Calculated properties

- La1 Mg4 Sr3 (P4/mmm, #123), Sr-site Ca (CaSr) (8-fold site), 1 of 12 replaced: r2SCAN energy of substitution -0.02 eV
- infinite-layer CaCuO₂, Cu-site Ru (RuCu), 1 of 8 replaced: PBEsol D(E) averaged from about 0.4 eV below to about 0.4 eV above EF 0.218 states/eV per atom, spin polarization ratio near the Fermi energy -18.80 %, total spin moment per cell 3.388 μ_B
- MgHg4Te5 (Cm), Br substituting for Te (site 5 of 5), 1 in 15: r2SCAN unit-cell parameter a 15.39 angstrom, cell length b 4.686 angstrom, c-axis length 11.36 angstrom, average distance from the dopant site to its 4 nearest neighbors 3.140 angstrom, ΔV_atom/V_atom 1.376 %
- ordered In₀.₆Ga₀.₄Te (I4/mmm, #139): PET-OMAD-S (machine-learned potential) average volume per atom 27.3 Å³ per atom
- H2InPO5 (P-1), (100) surface, 10.4 Å film: rMS-RPBEl electron affinity (EA) 4.42 eV
- Al1 Cr4 W1 (F4̄3m, #216), neutral W monovacancy (VW), 24-atom host supercell, chemical potentials taken from the elemental phases: AM05 (remark: doubtful: it includes the strain energy of another functional's geometry) formation energy 5.07 eV
- (101) Bi1 Mg4 Pd5 surface (P4/mmm, #123), 9.5 Å slab: MACE-MPA-0 (machine-learned potential) surface energy σ 1.19 J/m²
- C2 In1 Mg1 Ti4 (P6̄m2, #187), neutral antisite In on the Mg sublattice (InMg), 32-atom host supercell, chemical potentials taken from the elemental phases: PET-OMAD-S (machine-learned potential) formation energy -1.14 eV
- Co1 Fe1 Pt1 (I4mm, #107): MS0 (remark: doubtful: it includes the strain energy of another functional's geometry) E_form -0.24 eV per atom
- B2 Ba4 N4 O1 (Cmce, #64): HSE06 calculated largest gap near EF 4.002 eV, calculated HOMO-LUMO gap 4.002 eV
- (112̄0) C40 tantalum disilicide surface (P6₄22, #181), 7.9 Å slab: r2SCAN ⟨dNN⟩ 2.537 angstrom, film thickness t from the outermost nuclear positions 7.026 angstrom, min. internuclear distance 2.455 angstrom
- Se8 Sn1 Ta1 Zr2, ultrathin sheet: r2SCAN+SOC work function 5.48 eV
- ordered Hf₁.₅Zr₀.₅N (P3̄m1, #164), N-site F (FN) (next to 6 Hf), 1 of 12 replaced: PBEsol D(E) averaged from about 0.4 eV below to about 0.4 eV above EF 0.639 states/eV per atom
- As2 In3 Sb1 (P6₃mc, #186), neutral Sb monovacancy (VSb), 36 atoms/cell: r2SCAN avg. 1NN radial relaxation around the defect (+ outward, − inward) -0.273 angstrom, max. displacement of host atoms 0.537 angstrom
- Ca1 La5 S8 (I4̄, #82), neutral antisite Ca on the La sublattice (CaLa) (site 1 of 2), 28-atom host supercell, chemical potentials taken from the elemental phases: r2SCAN formation energy -0.10 eV
- (110) Cu2 Ga1 Ti1 surface (Fm3̄m, #225), 6.3 Å slab: PBEsol surface energy σ 1.85 J/m²